Simulation summary

RuLiZn2 (Fm-3m, #225) by DFT (PBEsol) -> density of states within about 0.2 eV of the Fermi level 0.456 states/eV per atom, shear modulus (Hill average) 42.71 GPa, Young's modulus (Hill average) 114.9 GPa, elastic constant C11 143.5 GPa, elastic constant C12 113.4 GPa, elastic constant C44 83.07 GPa
Sr2AuAl (R3m) by HSE06 hybrid DFT -> density of states within about 0.2 eV of the Fermi level 0.648 states/eV per atom, mean Fermi velocity 4.649 10⁵ m/s
MoTiSe2Te2 (P2/m, #10) by DFT-LDA -> density of states within about 0.2 eV of the Fermi level 0.769 states/eV per atom
MnFeZn4 (P4/mmm), +0.8% uniaxial strain along [100] by DFT-LDA -> density of states within about 0.2 eV of the Fermi level 0.569 states/eV per atom, spin polarisation near the Fermi level -24.56 %, largest spin moment on one atom 2.774 μB